{"compound": "reaction in which HF2⁻ cleaves the B–O bond of the borosilicate glass model fragment BF2-OSi(OH)3 in an aqueous medium", "system": "3 additional explicit water molecules, 1 M etchant, associative mechanism", "method": "ωB97M-V/SMD//B3LYP-D4", "remark": "this method missed its lab check; rough, as its top isn't a saddle; a lower path may exist", "activation free energy at 25 °C (largest rise from the reactants or any earlier minimum) [kJ mol⁻¹]": 112.4, "log10 k (Eyring, per bond, k in s⁻¹, 25 °C, 1 M etchant)": -6.9, "log10 of the dilute-limit bimolecular TST rate constant per bond in M⁻¹ s⁻¹ at 25 °C": 5.4}
{"compound": "H2S on the hydrogen-terminated diamond (111) surface (one H per top-layer C atom)", "system": "associative (non-dissociative) adsorption at 1.14 nm⁻²", "method": "CCSD(T)-corrected RPA+rSE//r2SCAN+rVV10", "remark": "not checked against measurements", "E_ads (negative for stable adsorption) [eV]": -0.13}
{"compound": "SiGe (space group F-43m) doped with 2.2×10²⁰ cm⁻³ In occupying 0.926% of the Si sublattice", "system": "ordered alloy, periodic dopants in charge state q = 0, undoped lattice parameters from r2SCAN, w/o SOC", "method": "TASK on r2SCAN geometries", "remark": "not checked against measurements", "depth of the Fermi level below the VBM [eV]": 0.140, "energy difference between the conduction band edge and the Fermi level (Ec − EF) [eV]": 1.193}
{"compound": "gas-phase dissociative electron attachment e⁻ + GaF3(SMe2) → GaF3⁻ + Me2S", "method": "PBE0-D3(BJ)//ωB97X-D3(BJ)", "remark": "not checked against measurements", "0 K thermochemical limit for the reaction [eV]": -0.51}